{"formula": "HfVS₄", "sg": "C2/m, No. 12", "case": "opposite spins on successive (001) layers", "xc": "PBE+D3(BJ)", "remark": "doubtful", "DOS within ~0.4 eV of EF [states/eV per atom]": 0.553}
{"formula": "ordered SnTe₁.₅S₀.₅", "sg": "Cm, No. 8", "case": "(010)-plane biaxial strain: +3%", "xc": "LAK", "DOS within ~0.4 eV of EF [states/eV per atom]": 0.264}
{"formula": "Ti₂W₂AlC₃", "sg": "P3m1, No. 156", "case": "(0001)-plane biaxial strain: +1.5%", "xc": "DFT-PBE", "DOS within ~0.4 eV of EF [states/eV per atom]": 0.308, "strain energy [meV atom⁻¹]": 7.683, "average in-plane stress (tensile positive) [GPa]": 6.718}
{"formula": "Nb₆CN₅", "sg": "P2/m, No. 10", "xc": "revPBE", "DOS within ~0.4 eV of EF [states/eV per atom]": 0.450}
{"formula": "In2PI", "sg": "P3m1", "case": "+1.6% biaxial strain in the (0001) plane", "xc": "PBEsol+D3(BJ)", "DOS within ~0.4 eV of EF [states/eV per atom]": 0.222}
{"formula": "ordered Ge₀.₅Si₄.₅C", "sg": "P3m1, No. 156", "xc": "GFN1-xTB (tight binding)", "DOS within ~0.4 eV of EF [states/eV per atom]": 0.073}
{"formula": "Ge9Si2C5", "sg": "Pm", "xc": "vdW-DF-cx", "DOS within ~0.4 eV of EF [states/eV per atom]": 0.279}
{"formula": "Zr₄Co₇Ge₆", "sg": "Im-3m, No. 229", "case": "biaxially strained by +1.6% in the (001) plane, cell otherwise fixed", "xc": "DFT-PBEsol", "DOS within ~0.4 eV of EF [states/eV per atom]": 0.522, "strain energy [meV atom⁻¹]": 9.194, "average in-plane stress (tensile positive) [GPa]": 6.404}
{"formula": "Ta₃VC₄", "sg": "P2₁/m, No. 11", "case": "(001)-plane biaxial strain: +2%", "xc": "DFT-PBE", "DOS within ~0.4 eV of EF [states/eV per atom]": 0.397}
{"formula": "ordered Nb₀.₇₅Ta₀.₂₅O₂", "sg": "C222, No. 21", "case": "biaxially strained by +2% in the (100) plane, cell otherwise fixed", "xc": "DFT-PBEsol", "remark": "doubtful", "DOS within ~0.4 eV of EF [states/eV per atom]": 0.236}
{"formula": "NiMoAl10", "sg": "P312", "xc": "DFT-PBE", "DOS within ~0.4 eV of EF [states/eV per atom]": 0.498}
{"formula": "TaNb6N7", "sg": "R-3", "case": "at 9 GPa", "xc": "DFT-r2SCAN", "DOS within ~0.4 eV of EF [states/eV per atom]": 0.388}